{"formula": "LaYPt2", "sg": "Amm2", "xc": "optB88-vdW", "D(E) averaged from about 0.4 eV below to about 0.4 eV above EF [states/eV per atom]": 0.678}
{"formula": "Ta13Mo3", "sg": "Amm2", "case": "neutral Ta vacancy (site 5 of 7), 32-atom cell", "xc": "HSE12s", "D(E) averaged from about 0.4 eV below to about 0.4 eV above EF [states/eV per atom]": 0.927}